potarite (PdHg) (space group P4/mmm), Au substituting for Pd, 5% Au by PBEsol => density of states N(E) averaged over approximately EF ± 0.4 eV 0.299 states/eV per atom